First-principles data

Formula	Space group	Method	Mean atomic volume [A^3/atom]
trigonal ScFe3Li2Te6	P-31m	r2SCAN	23.6
rhombohedral Be4CaSiP2	R-3m	r2SCAN	14.6
orthorhombic LiCs3Ge4	Pnma	r2SCAN	35.7
SrAu5Al2As	Pmma	PBEsol	19.2
tetragonal Mn3ZnTe4	P4/nmm	r2SCAN+rVV10	28.4
monoclinic V2ZrS5	C2/m	r2SCAN+rVV10	17.9
rhombohedral CrCoO4H2	R-3m	r2SCAN+U	8.0
triclinic MoRuPdO6	P1	r2SCAN	11.5